Simulation summary

r2SCAN gives La4Pd3Sn (Pmm2) a theoretical band gap with spin-orbit coupling of 0.00 eV. r2SCAN gives Ti2Pt3Cu2 (C2/m) a theoretical band gap with spin-orbit coupling of 0.00 eV. HSE06 predicts that orthorhombic Y$_{4}$SiTe$_{3}$ (Cmmm) has a theoretical band gap with spin-orbit coupling of 0.00 eV. r2SCAN+rVV10 gives monoclinic La$_{4}$Bi$_{3}$N$_{2}$ (C2/m) a theoretical band gap with spin-orbit coupling of 0.00 eV. r2SCAN predicts that tetragonal CoPt$_{6}$Cu (P4/mmm) has a theoretical band gap with spin-orbit coupling of 0.00 eV. HSE06 predicts that tetragonal Pt$_{6}$GaBi (P4/mmm) has a theoretical band gap with spin-orbit coupling of 0.00 eV. r2SCAN gives tetragonal MnPd$_{6}$Sb (P4/mmm) a theoretical band gap with spin-orbit coupling of 0.00 eV. r2SCAN+U predicts that tetragonal SrAmVO$_{4}$ (I4mm) has a theoretical band gap with spin-orbit coupling of 0.00 eV. r2SCAN gives Sr3In2Sn9 (Immm) a theoretical band gap with spin-orbit coupling of 0.00 eV. HSE06 gives monoclinic Sc$_{4}$Te$_{4}$Se (C2/m) a theoretical band gap with spin-orbit coupling of 0.00 eV. r2SCAN predicts that CaPt2Sn2 (P21/m) has a theoretical band gap with spin-orbit coupling of 0.00 eV. HSE06 gives cubic Li$_{2}$AuBi (F$\bar{4}$3m) a theoretical band gap with spin-orbit coupling of 0.00 eV.